Computed values

Compound; Space group; Case; Method; Remark; Result
C1 N1 Nb1 Ta1; P3m1; -; DFT-PBE; -; near-Fermi-level density of states (DOS, window half-width ≈ 0.4 eV) 0.485 states/eV per atom
N2 Nb1 Zr1 (11-20); P-6m2; d_slab = 7.6 Å; DFT-PBEsol; -; near-Fermi-level density of states (DOS, window half-width ≈ 0.2 eV) 0.658 states/eV per atom
cesium hexafluorosilicate (110); Fm-3m; d_slab = 6.3 Å; vdW-DF2; -; surface energy per unit area 0.27 J m⁻²
Al1 N4 Sc2 Y1; Cmmm; -; PET-OMat-S (machine-learned potential); doubtful: the cell and its end members may not have kept one structure; mixing enthalpy with respect to Cmmm YSc3N4 and Cmmm YAl3N4 21.73 meV atom⁻¹